Simulation summary

## silicon dangling bond back-bonded to three N atoms with an F atom added, near the interface of Si<sub>3</sub>N<sub>4</sub> on GaN(1-100), a-Si<sub>3</sub>N<sub>4</sub> side of interface 2, d = 5.0 Å
HISS results
remark: one site in one model; shallow levels aren't counted; a lower structure may be missing
charge state stable throughout the band gap of GaN: 0.00 e

## V_N + Cl near the Al<sub>2</sub>SiO<sub>5</sub>/GaN(0001) interface, 1.5 Å inside GaN from interface 1, Al<sub>2</sub>SiO<sub>5</sub>/GaN on the (0001) Ga face
r²SCAN results
remark: one site in one model; shallow levels aren't counted
charge state stable throughout the band gap of GaN: 2 e

## V_O + F near the Al<sub>2</sub>O<sub>3</sub>/GaN(0001) interface, 4.8 Å from the Ga-face GaN (0001) interface (interface 1) into the amorphous Al<sub>2</sub>O<sub>3</sub>
HISS results
remark: one site in one model; shallow levels aren't counted
charge state stable throughout the band gap of GaN: 1 e